First-principles data

N on O's site in amorphous In-Ga-Zn oxide (In:Ga:Zn = 1:1:2), mean over sites
functional: HISS
remark: a learned potential made the glass; not checked against measurements, and a related check on crystals missed
energy of the oxygen vacancy filling reaction with half a molecule of N2 (defect charge 0 unfilled and -1 filled, Fermi level at the conduction band minimum, negative if favoured): -0.38 eV
energy of the oxygen vacancy filling reaction with half a molecule of N2 (defect charge +2 unfilled and -1 filled, Fermi level at the conduction band minimum, negative if favoured): -1.46 eV

amorphous In-Ga-Zn-O (In:Ga:Zn = 1:1:4), Zn atom (bonded to 4 O; 3.12 Å from the defect) at interstitial H (charge -1; as a hydroxyl; nearest metals Zn at 2.5 Å, Zn at 2.5 Å, Zn at 2.5 Å, Zn at 2.6 Å and Zn at 3.1 Å)
functional: r2SCAN
remark: not checked against measurements; a learned potential made the glass; metals trap two of the electrons, and in HSE06 such forms are almost never as stable as charge +1; without the cell's charged background, about 0.2 eV higher per unit of positive charge; with the core hole its sign may differ
Zn 1s binding energy shift without final-state effects, relative to the Zn average in the defect-free film: -0.17 eV
defect-induced initial-state shift in the Zn 1s binding energy of the same atom: 0.01 eV

free pair of neutral neon and titanium atoms, lowest potential curve found, separated-atom asymptote set to zero
functional: scalar-relativistic LDA
remark: not checked against measurements
E_int at R = 0.9 Å: 66.32 eV
E_int at R = 1 Å: 43.86 eV
E_int at R = 1.1 Å: 28.45 eV
E_int at R = 1.2 Å: 18.02 eV
E_int at R = 1.3 Å: 11.22 eV
E_int at R = 1.4 Å: 6.913 eV

gaseous CdBr2⁻, doublet, anion of: cadmium dibromide
functional: ωB97X-D3(BJ)
zero-point energy: 0.026 eV

antipolar orthorhombic (Pbca) HfO2 with In on 6.25% of the cation sites and compensating vacancies on 1.56% of the O sites, stress-free, one quasi-random Hf30In2O63 cell
functional: LDA
remark: not checked against measurements
energy above the polar orthorhombic phase (Pca2_1): -12.6 meV per formula unit

amorphous HfF4, reaction Hf* + 4 F* + 3 Al(CH3)3(g) → Hf vacancy + HfF(CH3)3(g) + 3 AlF(CH3)2(g) at a top Hf atom (originally bonded to 6 F), 1.39 nm² cell
functional: HSE06-D3(BJ)//r2SCAN+rVV10
remark: r2SCAN+rVV10 missed its lab check on which materials etch; one site of one small amorphous model
overall reaction energy per atom removed: 3.46 eV

gas-phase dissociative ionization e⁻ + ZrCp2Me2 → ZrCpMe2 + Cp⁺ + 2 e⁻
functional: PBE0-D3(BJ)//ωB97X-D3(BJ)
remark: not checked against measurements
E_th (thermochemical, 0 K): 12.46 eV

substitutional nitrogen impurity (N_O) in amorphous InGaZnO4 prepared by melt quenching at 3 K/ps, O position, pre-defect bond distances (Å): 1.88 (Ga), 2.02 (Zn), 2.10 (Zn), 2.29 (In)
functional: DD-PBE0
remark: a learned potential made the glass; not checked against measurements, and a related check on crystals missed; a single hole may be bound too weakly; one site in one model; includes a lasting rearrangement of the glass
(+1/0) CTL below the CBM: 0.64 eV
(+1/0) CTL above the VBM: 2.89 eV

free pair of neutral titanium and tantalum atoms, lowest state identified, atoms colliding head-on, vs. initial relative kinetic energy
functional: scalar-relativistic PBE0
remark: not checked against measurements
minimum interatomic separation R_min in a collision at 300 eV: 0.835 Å
minimum interatomic separation R_min in a collision at 1000 eV: 0.618 Å
minimum interatomic separation R_min in a collision at 3000 eV: 0.4426 Å

third transition state in the aqueous cleavage of the Si-H bond of Si(OSiH3)2(SiH3)-H (a cluster model of silicon's native oxide) by HF2⁻, 3 further explicit waters, etchant at 1 mol/L, associative path; at this point: Si-H breaks and H transfer
functional: ωB97M-V/SMD//B3LYP-D4
Wiberg bond order between the central Si and the leaving H: 0.18
IAO atomic charge at the Si centre: 1.48 e
leaving-hydrogen IAO charge: -0.32 e

otherwise clean Si(001)-2×1 at ε∥ = −3.0%, reaction H* + H* → H2(g) (recombinative desorption) at neighbouring atoms of two dimers in one row (Si-H and Si-H), surface supercell of 2.22 nm²
functional: HSE06-D3(BJ)//r2SCAN+rVV10
remark: r2SCAN+rVV10 missed its lab check on barriers; a state with two lone dangling bonds may have a lower, spin-polarized form
activation barrier: 1.96 eV
reverse barrier height with respect to the products in their adsorbed state: 0.35 eV

N on O's site in amorphous Ga-Zn oxide (Ga:Zn = 2:1), at an O site originally bonded to Ga at 1.82 Å, Ga at 1.84 Å, Zn at 1.95 Å
functional: r2SCAN
remark: a learned potential made the glass; not checked against measurements, and a related check on crystals missed; a single hole may be bound too weakly; one site in one model
effective two-electron correlation energy (U_eff): 0.70 eV

hexagonal TaN (space group P-6m2), suspended (0001)-oriented film, 0.72 nm in thickness,, 5-atomic-layer slab, Ta termination on both surfaces, ordered Cl overlayer adsorbed on the upper one at a coverage of 6.7 atoms/nm²
functional: r2SCAN
remark: this method missed its lab check on elements' work functions
average work function of the top and bottom surfaces: 4.69 eV

amorphous HfSiO4, one H2O molecule, at one cell's lowest site, centred 2.44 Å from the nearest atom of the undisturbed glass, closest contact H to O 1.57 Å, at rest
functional: r2SCAN+rVV10
remark: a learned potential made the glass; bonds of the glass change; for the intact gas, which may also react with the glass
highest harmonic frequency of the guest (host atoms fixed): 3330 1/cm
rigid-host harmonic frequency ω of guest mode 2 (in descending order of frequency): 2500 1/cm
harmonic vibrational frequency of the guest's 3rd highest mode with the glass atoms frozen: 1480 1/cm
4th highest guest harmonic frequency in the frozen-host approximation: 1110 1/cm
5th highest guest harmonic frequency in the frozen-host approximation: 830 1/cm
6th highest guest harmonic frequency in the frozen-host approximation: 700 1/cm

CHC/CoSi(100), Co/Si-terminated surface, A = 1.17 nm²
functional: RPBE//rev-vdW-DF2
remark: not checked against measurements
average formation energy per adsorbate at a coverage of 0.9 nm⁻², relative to gas-phase CH4 and H2: 3.77 eV
average formation energy per adsorbate at a coverage of 1.7 nm⁻², relative to gas-phase CH4 and H2: 4.06 eV
average formation energy per adsorbate at a coverage of 2.6 nm⁻², relative to gas-phase CH4 and H2: 3.93 eV
average formation energy per adsorbate at a coverage of 4.3 nm⁻², relative to gas-phase CH4 and H2: 3.80 eV
average formation energy per adsorbate at a coverage of 5.1 nm⁻², relative to gas-phase CH4 and H2: 3.81 eV

pristine Cu(111) compared to a-SiO2 with a surface OH density of 4.1 per nm², initial uptake of HfCl4 after the inhibitor tris(dimethylamino)(methyl)silane (100 Pa; a full layer wherever it stays), 10 Pa precursor partial pressure
functional: transition-state theory on rev-vdW-DF2//r2SCAN+rVV10 (no better than guessing on published processes)
remark: this method missed its lab check on sticking probabilities; first steps on ideal surfaces, not a film's selectivity; one patch of a glass that a learned potential made; the limits are for a further step that takes 1 s or no time; the slab has a lower form; this approach missed its lab check on selectivity; uptake on SiO2 may be too high
log10 uptake-rate ratio, Cu(111) over SiO2, at 150 °C (lower bound): -2.8
log10 uptake-rate ratio, Cu(111) over SiO2, at 250 °C (lower bound): -4.5
log10 uptake-rate ratio, Cu(111) over SiO2, at 350 °C (lower bound): -5.7
upper limit of the log10 uptake-rate ratio Cu(111)/SiO2 at 150 °C: 6.0
upper limit of the log10 uptake-rate ratio Cu(111)/SiO2 at 250 °C: 5.6
upper limit of the log10 uptake-rate ratio Cu(111)/SiO2 at 350 °C: 5.3

SiHOCH(CH2N(CH3)2)(CH3) adsorbed on Ni/Si-terminated NiSi(010) (axes b < a < c)
functional: rev-vdW-DF2
total net Bader charge summed over the adsorbate atoms: -0.04 e
ΔΦ upon adsorption (1 adsorbate per 1.16 nm²): -1.11 eV
highest adsorbate normal-mode frequency (harmonic approximation): 3068 1/cm

orthorhombic antipolar HfO2 (space group No. 61, Pbca) containing uncompensated oxygen vacancies on 1.56% of the O sublattice, epitaxially constrained to the polar phase's +2% biaxially strained (111) plane, in its own most stable orientation, Hf32O63 cell
functional: PBEsol
remark: not checked against measurements
relative energy (polar Pca2_1 film = 0): -7.7 meV per formula unit

tetragonal (P42/nmc) Hf0.5Zr0.5O2 with Dy on 18.8% of the cation sites and compensating vacancies on 4.69% of the O sites, stress-free, one quasi-random Hf13Zr13Dy6O61 cell
functional: r2SCAN+rVV10
remark: this method missed its lab check; the polar phase is strongly distorted; a more distorted form of the stress-free polar phase is lower; the tetragonal cell is distorted, and is tetragonal only on average; nearer to cubic than to tetragonal
energy above the polar orthorhombic phase (Pca2_1): -75.4 meV per formula unit

cleavage of the V–O bond by HF in water for the VO(OH)2-OVO(OH)2 cluster model of V2O5, 3 additional explicit water molecules, 1 M etchant, pathway in which the metal first binds the incoming group
functional: PBE0-D3(BJ)/SMD//B3LYP-D4
remark: this method missed its lab check; the change with temperature is unreliable; the metal has fewer neighbors than in many solids, so may react far more easily than its film; the metal may hold too few waters; ωB97M-V's barriers on metals are below measured ones; forms with a further bridge, which can be much lower, were left out
log10 k (Eyring, per bond, k in s⁻¹, 80 °C, 1 M etchant): 3.0

Σ27 (552)[1-10] symmetric tilt grain boundary in bcc Mo
functional: PBEsol
remark: not checked against measurements
work of separation, W_sep: 4.54 J m-2

freestanding anatase (I41/amd) TiO2 (112) slab with 6 cation layers, 1 O adsorbed as peroxide per 29 Å² cell on each surface
functional: r2SCAN+rVV10
remark: not checked against measurements
surface energy per unit area (mean of both faces, relative to the crystal and free O2 at 0 K): 1.35 J m-2
oxygen adsorption energy E_ads per adatom in the peroxo configuration, with respect to the clean film and O2 (exothermic if negative): 0.305 eV
absolute value of the vacuum-level discontinuity across the film: 0.01 eV
ionisation energy change ΔIE from the bare film (bulk band-edge reference, two-face average): 0.08 eV

one Fe atom on a free-standing octahedral (1T) PtSe2 monolayer missing one Se atom from its upper face, transition state for permeation through the layer
functional: r2SCAN+rVV10
remark: an electronic state is unsure
Δz from the sheet mid-plane (positive upward): 0.93 Å
Bader charge of Fe: 0.96 e
Hirshfeld moment on Fe: 3.55 μ_B
total spin magnetic moment: 4 μ_B
distance of closest approach between Fe and Pt atoms: 2.40 Å
distance of closest approach between Fe and Se atoms: 2.42 Å

homogeneous gas reaction in which CrO2Cl2 and AlH3 swap ligands to yield CrH(O)2Cl and AlH2Cl
functional: ωB97X-D3(BJ)
Al-Cl bond length in the second product (bond formed by the reaction): 2.10 Å
Al–Cl Mayer bond order in the second product (new bond): 1.18
Al Hirshfeld charge (product 2): 0.52 e

gaseous NBr2⁻, triplet, in loosely held pieces, anion of: nitrogen dibromide
functional: PBE0-D3(BJ)//ωB97X-D3(BJ)
E(singlet) − E(triplet): 0.39 eV

substrate-free HfO2 film 8 cation layers thick, cut parallel to the (111) plane of the monoclinic P21/c crystal, with 4 adsorbed H2O per face in a 49 Å² surface unit cell
functional: one-shot HSE06 on r2SCAN+rVV10 orbitals and geometries
remark: not checked against measurements; sensitive to the arrangement of H
ionisation energy change ΔIE from the bare film (bulk band-edge reference, two-face average): -1.08 eV

BCl3* → BCl2* + Cl* on Ni(111)
functional: harmonic transition-state theory on RPBE//rev-vdW-DF2
common logarithm of the rate constant of the back reaction in s⁻¹ per site, at 300 °C and unit coverages: 5.3
log10 of the probability of reaction per surface impingement from the gas at 300 °C: -6.1

pristine Ru(0001), reaction C4H10O3P* + H2O → BuPO3H2 + OH* at a full inhibitor layer of butylphosphonic acid (bound by BuPO3H2 → PC4H10O3* + ½ H2; 5.7 per nm²), supercell area of 1.57 nm²
functional: r2SCAN+rVV10
remark: this method missed its lab check on layers' densities and losses; other bonds change too
reaction energy from the separated reactants to the adsorbed products: 0.77 eV
reaction energy to the fully separated products, referenced to the separated reactants: 1.50 eV
desorption energy E_des of the gas-phase product: 0.73 eV

gas-phase dissociation GaMe(PH3)⁺ → GaMe + PH3⁺
functional: ωB97M-V//ωB97X-D3(BJ)
remark: not checked against measurements
E_diss at 0 K: 2.93 eV

gas-phase dissociative electron attachment e⁻ + C6H5I → C6H4I⁻ (SMILES Ic1[c]cccc1) + H, parent molecule: iodobenzene
functional: ωB97M-V//ωB97X-D3(BJ)
remark: not checked against measurements
E_th (thermochemical, 0 K): 3.00 eV

a-SiOCN (11 at.% H, Si40O40N18C10H14 supercell), reaction Si-N + NH3 → Si-NH2 + H-N of one molecule with one Si-N bond, at a representative 1.73 Å Si–N bond, attacked Si coordinated by 2 O, 1 N and 1 C, leaving N by 3 Si at 116° and 118° to the bond
functional: r2SCAN+rVV10
remark: the glass is a bond-switching model; the attacked bond doesn't fully break
ZPE correction to ΔE_rxn (relative to the separated gas molecule and glass): 0.13 eV

hydrogenated amorphous silicon (a-Si:H) containing 10% hydrogen (H12Si108 supercell), reaction Si-H + H2O → Si-OH + H2 of one molecule with one Si-H bond, at one 1.5 Å bond picked as typical, with the attacked Si bonded to 2 H and 2 Si, and the leaving H to 1 Si, before the molecule comes
functional: r2SCAN+rVV10
remark: a learned potential made the glass
net charge on the attacked Si by Bader partitioning: 1.39 e
Bader charge of the leaving hydrogen: -0.64 e